Calculated properties

Si⁰–Ge–O diffusion pathway of B, with Ge substituted for Si²⁺, in the -5.0%-strained Si(001)/SiO$_2$ interface model A (entry 32: Si–Si distance 2.36 Å, Si–O–Si angle 142°)
functional: HSE06
formation energy relative to the atom in crystalline Si: 3.20 eV
energy change in the hop: -0.720 eV

Si hopping along O-Si⁴⁺-O at a Si(110)/SiO2 interface, model A (around 12: Si-O-Si 131° and 129°) at -0.1% strain
functional: HSE06 (VASP, on a learned potential's structure, cutoff ev: 600, fock grid: Normal)
formation energy relative to the atom in crystalline Si: 3.92 eV

single antimony atom diffusing along the Si⁰–Si⁺¹–O route at the model B interface of (001) silicon with SiO$_2$ (entry 66, with a 2.44 Å Si–Si bond and a 167° Si–O–Si angle)
functional: HSE06 (VASP, on a learned potential's structure, mesh: 2)
formation energy relative to the atom in crystalline Si: 2.87 eV

C hopping along Ge(for Si⁴⁺)-O-Si⁴⁺ in amorphous SiO2, model B (across 31: Si-O-Si 138°)
functional: HSE06 (CP2K, on relaxed structures)
formation energy relative to the atom in crystalline Si: 3.52 eV

Ge hopping along O-Si⁴⁺-O at a Si(110)/SiO2 interface, model D (around 16: Si-O-Si 129° and 152°)
functional: HSE06 (VASP, on relaxed structures, arrangements: 3)
formation energy relative to the atom in crystalline Si: 3.68 eV

sulfur migration pathway from O via Si⁴⁺ to O-site S around site 79 in amorphous SiO$_2$ (model A, Si–O–Si angles of 137° and 138°)
functional: HSE06 (CP2K, on relaxed structures, cutoff ry: 1400, force limit: 0.02)
formation energy relative to the atom in crystalline Si: 0.69 eV

Ge hopping along O-Sn(for Si⁴⁺)-O at a Si(110)/SiO2 interface, model A (around 24: Si-O-Si 143° and 150°) at +4.0% strain
functional: HSE06
formation energy relative to the atom in crystalline Si: 1.95 eV

F jump along Si(0)-Si(2+)-O in model A of the SiO$_2$/Si(001) interface (entry 22, with Si-Si bond length 2.38 Å and Si-O-Si bond angle 139°)
functional: HSE06
formation energy relative to the atom in crystalline Si: -1.06 eV

Ar hopping along Si⁰-Si³⁺-O at a thick Si(001)/SiO2 interface, model F (entry 7: Si-Si 2.35 Å, Si-O-Si 131°)
functional: PET-MAD (a learned potential)
formation energy relative to the atom in crystalline Si: -6.19 eV

B diffusing in amorphous SiO$_2$ by the O-Si⁴⁺-O pathway (model B, site 1, Si-O-Si bond angles of 117° and 130°)
functional: r2SCAN (VASP, on a learned potential's structure, mesh: 2)
formation energy relative to the atom in crystalline Si: 4.13 eV

Pb hopping along Si⁰-Ge(for Si³⁺)-O at a Si(001)/SiO2 interface, model A (entry 1: Si-Si 2.39 Å, Si-O-Si 118°) at +2.5% strain
functional: PET-MAD (a learned potential)
formation energy relative to the atom in crystalline Si: 2.42 eV
energy change in the hop: -1.10 eV

P hopping along Si²⁺-O-Si³⁺ at a Si(001)/SiO2 interface, model B (across 24: Si-O-Si 152°)
functional: HSE06 (VASP, on relaxed structures)
formation energy relative to the atom in crystalline Si: 3.09 eV
energy change in the hop: 0.120 eV
migration barrier: 0.8 eV

Si²⁺ → Si³⁺ → O hop of O in Si(001)/SiO$_2$ interface model B (entry 16, Si–Si = 2.32 Å, Si–O–Si = 138°)
functional: HSE06
formation energy relative to the atom in crystalline Si: -1.94 eV

Si hopping along Si⁰-C(for Si²⁺)-O at a Si(110)/SiO2 interface, model G (entry 40: Si-Si 2.35 Å, Si-O-Si 145°) at +1.0% strain
functional: r2SCAN (VASP, on a learned potential's structure, mesh: 2)
formation energy relative to the atom in crystalline Si: 0.15 eV

H hopping along Si⁰-Si²⁺-O at a thick Si(001)/SiO2 interface, model G (entry 29: Si-Si 2.33 Å, Si-O-Si 138°)
functional: HSE06 (CP2K, on relaxed structures)
formation energy relative to the atom in crystalline Si: 0.03 eV

Si hopping along O-Sn(for Si⁴⁺)-O at a Si(110)/SiO2 interface, model D (around 16: Si-O-Si 129° and 152°) at +2.0% strain
functional: HSE06
formation energy relative to the atom in crystalline Si: 0.84 eV